Simulation summary

At the PET-OMAD-S+D3(BJ) (machine-learned potential) level, Ag4BrCl3 (Pm-3m) shows a mixing energy relative to AgCl and AgBr in the Fm-3m structure of 5.130 meV/atom.